{"formula": "alpha-gallium(III) nitride", "case": "complex of a scandium atom occupying a gallium lattice site and a manganese atom occupying a gallium lattice site (Sc_Ga–Mn_Ga), charge 0, spin 2, about Cs symmetry, nucleus: Mn with 4 N at 1.92 to 2.04 Å, part of the defect and with the most spin", "xc": "DD-PBE0 on HSE06 geometries", "remark": "transition-metal guests' couplings missed their lab check; the orbital term is left out, and may be large", "isotropic ⁵⁵Mn hyperfine coupling a [MHz]": -96.0, "axial ⁵⁵Mn hyperfine coupling b (A∥ = a + 2b) [MHz]": 21.3}
{"formula": "MoTe2 (molybdenum(IV) telluride)", "sg": "P6_3/mmc, no. 194", "case": "(0001) slab, 2H polytype, 28.4 Å slab, relaxed in the 1×1 cell, cut between atomic planes 3.52 Å apart, with Te outermost on both sides, for the outermost Te atom", "xc": "r²SCAN+rVV10", "outward displacement from the bulk site [Å]": 0.01, "lateral displacement from the bulk site [Å]": 0.00, "Bader charge [e]": -0.32, "shortest Te-Mo distance [Å]": 2.722}
{"formula": "amorphous 1:4:1 indium-gallium-zinc oxide", "case": "H atom (of a hydroxyl; nearest O at 0.967 and 2.57 Å; its O has Ga at 1.93 Å (which has 5 O), In at 2.30 Å (6 O)) at interstitial H (charge +1; as a hydroxyl; nearest metals Ga at 2.4 Å, In at 2.8 Å, Ga at 2.8 Å, Ga at 3.0 Å and In at 3.1 Å)", "xc": "HSE06 on r²SCAN geometries", "remark": "such values missed their lab check, which had only other elements; a learned potential made the glass", "quadrupole coupling C_Q of ²H [MHz]": 0.301, "field-gradient asymmetry η": 0.07}
{"formula": "cubic yttrium(III) oxide", "sg": "Ia-3, no. 206", "case": "complex of a germanium atom occupying an yttrium lattice site and an aluminum atom occupying an yttrium lattice site (Ge_Y–Al_Y), charge 0, spin 1/2, on the Y site with 6 O at a mean 2.28 Å and the Y site with 6 O at a mean 2.28 Å, about C1 symmetry, nucleus: Al with 4 O at 1.82 to 1.89 Å, part of the defect, 3.87 Å from the atom with the most spin", "xc": "HSE06", "remark": "this charge is never the stable one; the isotropic part lacks core polarization", "principal ²⁷Al hyperfine value (smallest in size) [MHz]": 0.13, "principal ²⁷Al hyperfine value (middle in size) [MHz]": -0.38, "principal ²⁷Al hyperfine value (largest in size) [MHz]": 0.54}